orthorhombic ZnTe (#62), under 2 GPa pressure
functional: DFT-r2SCAN
electron effective mass: 0.22 m0
lab value: ZnTe (F-43m) at ambient pressure: electron mass = 0.124 m_e

rhombohedral CaLu2ZrO6 (#146)
functional: DFT-r2SCAN
electron effective mass: 0.64 m0

CuYS2 (P-4m2)
functional: DFT (LDA)
electron effective mass: 0.29 m0

Ba2LaTaO6 (R-3), +1.5% uniaxial strain along [1-100], other dimensions held
functional: DFT-PBEsol
remark: doubtful
electron effective mass: 0.82 m0